First-principles data

- Ge2CO6 (C222): r2SCAN calculated lowest direct band-gap energy E_dir 4.289 eV
- SrB6 (Pm-3m): r2SCAN lowest q = 0 optical phonon frequency ν_opt (minus sign if imaginary) 170.0 cm^-1
- Nb₂O₅ (niobia) (Cmmm): PBE0@PBE calculated E_gap 4.10 eV; vs experiment: Nb2O5 (amorphous): band gap = 3.4 eV
- NbTaP₂ (Imm2), ordered Imm2 structure with 50% unlike-atom pairs: PBE configurational energy relative to the ordered Imm2 structure containing 33% unlike pairs -0.663 meV/atom
- trigonal Te (P3221): PBE+D3(BJ) lattice parameter a 4.308 Å, c-axis lattice parameter 5.979 Å, ρ 6.616 g cm⁻³, average nearest-neighbor distance 2.917 Å, distance from tellurium to the closest atom in its first coordination shell 2.917 Å, maximum first-shell bond length around tellurium 2.917 Å; vs experiment: a = 4.457, c = 5.927 Å (A8, hexagonal, 298 K), density = 6.24 g/cm³ (hexagonal (trigonal symmetry), 298 K)
- VNb₂TaO₁₀ (Pm), under biaxial strain of -0.75% in the (001) plane: PBEsol strain energy 1.347 meV/atom, average in-plane stress (σ_xx + σ_yy)/2 (tensile > 0) -1.926 GPa
- Ni₂Fe (I4/mmm): MEAM (force field) bulk modulus K 178 GPa
- CuTe2I, sheet: HSE06 ionization potential 5.82 eV
- zinc-blende ZnS (F-43m), at 1.5 GPa: PBEsol static relative permittivity 8.8; vs experiment: ZnS (sphalerite, F-43m) at ambient pressure: static permittivity = 7.9 (at radio frequency)
- Al₃Cu₈Ni (I4̄m2): PBEsol ρ 7.559 g cm⁻³, average nearest-neighbor distance 2.541 Å, lattice parameter a 3.632 Å, c-axis lattice parameter 21.59 Å, d_avg (Al site to first-shell neighbours) 2.672 Å
- MgNaSb (P4/nmm): PBE0@PBE calculated E_gap 2.25 eV
- AlScYN₃ (Imm2): PBEsol (remark: doubtful) electron band mass 0.28 m_0